Computed values

Sn2GePb [P-6m2]
functional: MS2
electronic density of states near the Fermi level (within about 0.2 eV): 0.174 states/eV per atom

tetragonal Ti$_4$W$_5$ [I4/mmm], +3.6% uniaxial strain along [100], other dimensions held
functional: HSE06
electronic density of states near the Fermi level (within about 0.2 eV): 0.822 states/eV per atom
ΔE vs. the undeformed cell: 17.43 meV per atom
σ (uniaxial, tension positive): 9.837 GPa

C15 HfFe$_2$
functional: PBEsol
electronic density of states near the Fermi level (within about 0.2 eV): 0.795 states/eV per atom
spin polarisation in the vicinity of the Fermi level: -3.52 %
arithmetic mean of the Voigt and Reuss shear moduli: 87.88 GPa
Young's modulus (Voigt–Reuss–Hill average): 227.4 GPa
stiffness matrix element C11: 276.4 GPa
stiffness matrix element C12: 137.4 GPa

1T-TaS2 [P-3m1], -1.5% uniaxial strain along [11-20]
functional: LDA
electronic density of states near the Fermi level (within about 0.2 eV): 0.468 states/eV per atom
mean Fermi speed: 5.639 10⁵ m/s

monoclinic AuAg$_2$Sn$_4$ [C2/m], -1.5% biaxial strain in the (001) plane
functional: HSE12s
electronic density of states near the Fermi level (within about 0.2 eV): 0.330 states/eV per atom

tetragonal CoPtNi$_2$Si$_4$ [I4mm], -2.4% biaxial strain in the (001) plane
functional: mTASK
electronic density of states near the Fermi level (within about 0.2 eV): 0.251 states/eV per atom

trigonal Ti$_2$VS$_2$Se$_4$ [P3m1]
functional: rev-vdW-DF2
electronic density of states near the Fermi level (within about 0.2 eV): 0.406 states/eV per atom
spin polarisation in the vicinity of the Fermi level: -38.74 %
highest spin magnetic moment among all atomic sites: 0.685 μ_B

tetragonal TiCoCu [I4mm], at 7.5 GPa
functional: AM05
electronic density of states near the Fermi level (within about 0.2 eV): 0.802 states/eV per atom
mean Fermi speed: 2.031 10⁵ m/s
highest spin magnetic moment among all atomic sites: 0.000 μ_B

hexagonal Sc$_3$FeGa$_3$Ge$_2$ [P$\bar{6}$2m]
functional: TASK
electronic density of states near the Fermi level (within about 0.2 eV): 0.168 states/eV per atom

tetragonal TaIr$_8$ [I4/mmm]
functional: SCAN
electronic density of states near the Fermi level (within about 0.2 eV): 0.837 states/eV per atom

tetragonal La$_2$Pt$_2$Pd$_2$P$_3$ [I$\bar{4}$m2]
functional: PBEsol
electronic density of states near the Fermi level (within about 0.2 eV): 0.239 states/eV per atom

tetragonal MgVIr$_4$Ga$_2$ [P4/mmm]
functional: LDA
electronic density of states near the Fermi level (within about 0.2 eV): 0.816 states/eV per atom
spin polarisation in the vicinity of the Fermi level: 67.59 %
highest spin magnetic moment among all atomic sites: 0.811 μ_B
E$_{MAE}$ (easy axis > 0): 0.278 meV per atom
MAE density (easy axis if positive): 3.291 MJ/m³
μ$_{orb}$ of the most magnetic element: 0.009 μ_B